Simulation summary

RPBE on rescaled rev-vdW-DF2 geometries predicts that Al in place of one Ni atom 4.2 Å below the Al/Ni-terminated NiAl(110) surface (remark: the same calculation in rev-vdW-DF2 missed its lab check on pure metals) has a substitution energy (Al taken from solid Al, Ni returned to ferromagnetic solid Ni) of 1.61 eV.
RPBE gives chlorine on Al sites in the NiAl(110) / Ta-terminated WC-type TaN(0001) coincidence interface (solute coverage 1 atom per 1.51 nm², 13:20 coincidence cell, 16.1° rotation, TaN strained 1.5% and -0.6%) (remark: the same calculation in r2SCAN missed its lab check; an idealized interface, with no sites tried inside the TaN; the conductor would break within itself first) a Rice-Wang change in the work of separation per solute atom (negative if embrittling) (solute on the TaN fracture surface) of -3.46 eV.
RPBE//r²SCAN+rVV10 predicts that the reaction OH* + aniline → NHPh* + H2O (surface group's replacement) on hydroxylated (001) surface of anatase TiO$_{2}$, bearing 4.7 terminal OH groups per square nanometre (cell cross-section 1.28 nm² parallel to the surface) (remark: not checked against measurements; the barrier may be largely the molecule's release from another site) has an activation barrier (from the adsorbed state) of 1.20 eV, a transition-state energy (relative to the separated reactants) of 1.39 eV, a reverse barrier (from the adsorbed products) of 0.09 eV and an overall barrier (largest rise from any state to a later one, desorption included) of 1.39 eV.
r²SCAN + T-matrix predicts that the $\mathrm{Ce_{C}}$ defect in cubic diamond (C) (in the q = +2 charge state) (remark: not checked against measurements) has a resonant phonon-scattering frequency of 5.1 THz.
HSE06 on r²SCAN+rVV10 geometries gives the nonpolar orthorhombic Pbcn polymorph of HfO$_{2}$ at an Mg cation fraction of 3.12% and a compensating O-vacancy site fraction of 1.56% (on a (111) polar-phase template at +3% epitaxial strain, in its own energetically favored orientation, one Hf$_{31}$MgO$_{63}$ quasirandom configuration) (remark: not checked against measurements) an energy relative to the polar Pca21 film of -13.9 meV per formula unit.
transition-state theory on ωB97M(2)//PBE0-D3(BJ) predicts that the gas-phase reaction Ti(NMe2)3(OEt) → TiH(NMe2)3 + MeCHO (remark: not checked against measurements; the saddle lies below the separated products) has a log10 of the high-pressure rate constant in s⁻¹ (200 °C) of -12.0, a log10 of the high-pressure rate constant in s⁻¹ (300 °C) of -7.6 and a log10 of the high-pressure rate constant in s⁻¹ (400 °C) of -4.5.
harmonic transition-state theory on rev-vdW-DF2 predicts that the CH$_{2}$CHCC* → CHCHCC* + H* step on the Si-terminated PtSi(011) slab (axes b < a < c) (remark: this method missed its lab check on barriers) has a log10 of the backward rate constant in s⁻¹ (300 °C, per site at unit coverages) of 1.4.
ωB97X-D3(BJ) gives the metathesis reaction SiCl$_{4}$ + AlI$_{3}$ → SiCl$_{3}$I + AlClI$_{2}$ in the gas phase a Si-Cl distance (reacting bond in the first reactant) of 2.02 Å, a Si-Cl Mayer bond order (reacting bond in the first reactant) of 1.25, a Hirshfeld charge on the Si in the first reactant of 0.34 e, a Al-I distance (reacting bond in the second reactant) of 2.43 Å, a Al-I Mayer bond order (reacting bond in the second reactant) of 1.29 and a Hirshfeld charge on the Al in the second reactant of 0.35 e.
ωB97X-D3(BJ) predicts that the gas-phase reaction CoCp(CO)2 + Si(NH2)4 → Co(NHSi(NH2)3)(CO)2 + CpH (second reactant: a molecular model of an amino group; surface modeled: silicon nitride) has a Co-C distance (reacting bond in the first reactant) of 2.06 Å, a Co-C Mayer bond order (reacting bond in the first reactant) of 2.08, a Hirshfeld charge on the Co in the first reactant of 0.00 e, a H-N distance (reacting bond in the second reactant) of 1.01 Å and a H-N Mayer bond order (reacting bond in the second reactant) of 0.95.
harmonic transition-state theory on r²SCAN+rVV10//rev-vdW-DF2 gives the decomposition of chemisorbed or physisorbed CH$_{3}$C(CH$_{3}$)NC to surface-bound CH$_{3}$C(CH$_{2}$)NC and H on Ni/Si-terminated NiSi(111) (remark: the same calculation in rev-vdW-DF2 missed its lab check on barriers; the surface itself rearranges) a log10 of the backward rate constant in s⁻¹ (300 °C, per site at unit coverages) of -3.5.
PBEsol ΔSCF on HSE06 geometries gives a Si atom (bonded to 3 Si at 2.36 to 2.62 Å and 1 Ge at 2.41 Å; 2.2 Å from the defect's centre; 3.3 Å into the Si0.75Ge0.25 from the interface) at a Si vacancy (charge -2; 4.8 Å into the Si0.75Ge0.25 from the interface) in a stack of SiO2 on Si0.75Ge0.25(001) strained to Si (remark: atoms' shifts narrowly missed their lab check; one small model of the interface; the alloy is an ordered stand-in; the frozen core made Si's shifts 12% too large in test molecules) a core-level Si 2p binding-energy shift (relative to the same atom without the defect) of -0.88 eV, an initial-state part of the Si 2p shift (relative to the same atom without the defect) of -0.69 eV and a final-state (screening) part of the Si 2p shift (relative to the same atom without the defect) of -0.19 eV.
LAK on r²SCAN geometries predicts that zinc-blende SiC (3C, F-43m) containing 4.5×10²⁰ Sb atoms/cm³ in place of 0.926% of the C atoms (periodically repeated neutral dopants, lattice constants fixed at the undoped r2SCAN values, no SOC) (remark: not checked against measurements) has a band velocity relative to the undoped band's (corrected for the array's band folding, at the Fermi surface) of 1, a spectral weight kept by the unfolded band (at the Fermi surface) of 73 %, a share of the band on Sb (at the Fermi surface) of 3.1 % and a share of the band on the replaced atom before doping (at the Fermi surface) of 0.2 %.
r2SCAN gives C at the Cu(111)/bcc Ta(110) coincidence interface (one impurity atom per 0.78 nm² at the lowest-energy interstitial site, commensurate at 14:10 surface unit cells, relative rotation 10.2°, Ta slab under 3.1% and -2.7% strain) (remark: not checked against measurements; an idealized interface, with no sites tried inside the Ta) a segregation energy from an interstitial site in bulk Cu (negative if bound) of -3.35 eV.
r2SCAN predicts that tetragonal In (I4/mmm) (body-centred tetragonal structure, in tension along [001], other stresses relaxed) (remark: in r2SCAN the structure is unstable, or nearly so, even before it's strained) has a volume change (at 45% tensile strain) of 25.2 %, a volume change (at 47.5% tensile strain) of 27.2 % and a volume change (at 50% tensile strain) of 29.2 %.
r2SCAN predicts that an O atom (bonded to 4 In; 2.39 Å from the defect) at an O vacancy holding two H (charge 0; as two H on metals; the missing O was bonded to 1 In, 1 Ga and 1 Zn; nearest metals Zn at 1.5 Å, Ga at 2.0 Å, In at 2.2 Å, Ga at 2.8 Å and Zn at 3.7 Å) in amorphous In-Ga-Zn-O (In:Ga:Zn = 2:1:1) (remark: not checked against measurements; a learned potential made the glass; with the core hole its sign may differ) has an initial-state O 1s binding-energy shift (relative to its element's mean in the defect-free film) of -0.48 eV and an initial-state O 1s binding-energy shift (relative to the same atom without the defect) of -0.08 eV.
CCSD(T)//ωB97X-D3(BJ) gives the gas-phase dissociative electron attachment e⁻ + BFBr → BF + Br⁻ (remark: not checked against measurements) a thermochemical threshold energy at 0 K of -1.34 eV.
ωB97M-V/SMD//B3LYP-D4 with 12 explicit outer waters and a learned potential's vibrations predicts that the aqueous conversion of [Ba(C3H2O4)(H2O)6] (dodecahedral, singlet, ligand bound by 2 carboxyl O) to [Ba(C3H2O4)(H2O)7] (dodecahedral, singlet, ligand bound by 1 carboxyl O) (balanced by liquid water; ligand, in any protonation state: malonate) (remark: not checked against measurements; unsure by about 10 kJ/mol) has a standard Gibbs energy change at 25 °C of 21.0 kJ/mol.
r²SCAN ΔSCF on r²SCAN+rVV10 geometries predicts that a surface Co atom (bonded to 9 Co, and to Si of the adsorbate; 0.1 Å above the adsorbate-free surface's top heavy atom; one of 2 alike) beside reacted SiHMe3 (split into C3H9Si (on Co) and H (on Co)) on clean Co(0001) (surface coverage 1.19 nm⁻²) (remark: its lab check passed, but had no case like this; its calibration, in a metal, may not carry over; other products may be lower; about the mean of a spin-split line) has a core-level Co 2p3/2 binding energy (from the Fermi level, calibrated to one measured line) of 778.29 eV.
TASK on r²SCAN geometries predicts that the embedded four-layer slab with hexagonal stacking on (111) in cubic CdS (F$\bar{4}$3m) (both boundaries taken together, periodic images 54 Å apart) (remark: not checked against measurements; a shift away from the gap comes only from the repetition) has a computed band gap narrowing of 0.013 eV, a valence band edge relative to the perfect crystal's of 0.027 eV and a conduction band edge relative to the perfect crystal's of 0.015 eV.
PBEsol Born charges predicts that the cell's unreacted Si-H bonds (8, held in place) around the step Si-H* + SiMe3(NMe2) → Si-SiMe3* + HNMe2 on 4H-SiC(0001), with one H on each top Si atom (1.0 nm² cell) (remark: not checked against measurements; the product may have lower forms; rough, from few k-points) has a summed infrared intensity of their stretches (after the step, field normal to the surface) of 96 km/mol.
HSE06 ΔSCF on r²SCAN geometries gives $\mathrm{O_{i}}$–$\mathrm{O_{i}}$ in monoclinic Ga$_{2}$O$_{3}$ (charge -2, atom: Ga with 5 O at 1.86 to 1.97 Å, 1.9 Å from the defect) (remark: such values missed their lab check, which had only other elements) a core-level Ga 2p binding-energy shift (relative to the same site in the perfect crystal) of -0.98 eV and a core-level Ga 2p binding-energy shift (relative to the mean over Ga's sites in the perfect crystal) of -0.93 eV.
RPBE//rev-vdW-DF2 predicts that CHOH adsorbed on Rh(211) precovered with 1.7 hfac per nm² (1.78 nm² cell, hfac: hexafluoroacetylacetonate) (remark: the same calculation in rev-vdW-DF2 missed its lab check on clean surfaces; the search may have missed a lower arrangement of the layer) has a formation energy (against CH4(g), H2O(g) and H2(g)) of 1.56 eV.
HSE06 gives Pt interstitial migration in monoclinic ZnGaInO$_{4}$ (P2/m) (with its cations ordered, path: the lowest for long-range travel along one line, charge +2) (remark: a rival form or path lies close; not checked against measurements) a migration volume (positive if pressure raises the barrier) of 2.2 Å³, a slope of the migration barrier with tensile biaxial strain in the (001) plane of 46 meV/% and a slope of the migration barrier with tensile strain under uniaxial stress along [100] of -17 meV/%.
HSE06 gives $\mathrm{Vac_{O}}$–$\mathrm{Vac_{Mg}}$ in cubic MgO (Fm$\bar{3}$m) (charge +1, spin 1/2, about C4v symmetry, nucleus: Mg with 6 O at 2.00 to 2.24 Å, 2.24 Å from the atom with the most spin) (remark: the isotropic part lacks core polarization) an isotropic ²⁵Mg hyperfine coupling a of 5.58 MHz and an axial ²⁵Mg hyperfine coupling b (A∥ = a + 2b) of -0.82 MHz.